Task: estimate the r²SCAN+rVV10 result for the etch step (*Ge)(*GeH)(*Si)Si(OH) + H2O(g) + H2O(g) → (*Ge)(*Si)Si(OH)2 + *GeH2 + H2O(g) (H2O breaking the Si-Ge dimer bond, with a second H2O as the proton's relay) on dimerized Si0.5Ge0.5(100)-(2×1) with all dimer atoms singly capped by hydrogen (reacting Si initially bonded to O (1.66 Å), Si (2.36 Å), Ge (2.40 Å) and Ge (2.46 Å), breaking the 2.46 Å bond, cell area 1.22 nm²) (remark: one random arrangement of the alloy).
Answer: post-reaction outward dipole of the simulation cell minus that of the pre-reaction surface (any gas-phase product excluded) -0.04 e Å

Q: What does r²SCAN+rVV10 give for the etch step (*Ge)2(*GeH)GeH + Br(g) → (*Ge)2(*GeH)Ge• + HBr(g) (Br• taking H) on Ge(100)-(2×1):H with one H per dimer atom (periodic slab with a lateral area of 1.28 nm²) (remark: the path is probably at a poor site)?
A: The post-reaction outward dipole of the simulation cell minus that of the pre-reaction surface (any gas-phase product excluded) is -0.02 e Å.

Q: What does r²SCAN+rVV10 give for the etch step (*Si)3Si(OH) + H2O2(g) → (*Si)2Si(OH)2 + *Si(OH) (H2O2 breaking the Si-Si back bond) on Si(111):H (1 H per top Si) (periodic slab with a lateral area of 1.15 nm²)?
A: The post-reaction outward dipole of the simulation cell minus that of the pre-reaction surface (any gas-phase product excluded) is -0.08 e Å.